Simulation summary

[r²SCAN] cubic Gd₃Ni₆Sn₂ (Im3̄m, no. 229): bulk modulus K = 101 GPa